Cd4OSe3 in P-43m
functional: r²SCAN
B_0: 61 GPa

V2SnO6 in P-31m
functional: r²SCAN
B_0: 225 GPa

BiZr2Sc in I-4
functional: r²SCAN
B_0: 82 GPa

Ga3LaSr in Cmcm
functional: r²SCAN
B_0: 48 GPa

AlSb in F-43m
functional: r²SCAN
B_0: 56 GPa
observed: bulk modulus = 57 GPa (zincblende, EDXD)

Fe2GeSi in P4/mmm
functional: r²SCAN
B_0: 236 GPa

Sc5O7 in C2/m
functional: r²SCAN
B_0: 158 GPa

NiGeS in Pca21
functional: r²SCAN
B_0: 125 GPa

Y6GaSi2 in P-62m
functional: r²SCAN
B_0: 66 GPa

MoTaCa2O6 in P21/m
functional: r2SCAN+U
B_0: 172 GPa

Al3PdTa2 in P63/mmc
functional: r²SCAN
B_0: 181 GPa

AlMgY3 in Cmcm
functional: GGA-PBEsol
B_0: 53 GPa

B8O in Cm
functional: r²SCAN
B_0: 216 GPa

Pd7Nb in Cmmm
functional: r²SCAN
B_0: 195 GPa

La7GeP5 in Cmcm
functional: r2SCAN+rVV10
B_0: 67 GPa

Pd5Mg2Te in Pbam
functional: r²SCAN
B_0: 125 GPa

Ag3Cu7 in P4/mmm
functional: r2SCAN+rVV10
B_0: 144 GPa

Sr3Ga2O6 in Pbcn
functional: r²SCAN
B_0: 75 GPa

PbCu2O2 in C2/c
functional: r2SCAN+U+rVV10
B_0: 63 GPa

AlAg4Ca in Cmmm
functional: r²SCAN
B_0: 78 GPa

BaSbO2Br in Cmcm
functional: r2SCAN+rVV10
B_0: 46 GPa

lithiowodginite (Ta3LiO8)
functional: r²SCAN
B_0: 120 GPa

SnSi2S6 in C2/c
functional: r2SCAN+rVV10
B_0: 29 GPa

CoSm2BaO5 in Imm2
functional: r2SCAN+U
B_0: 131 GPa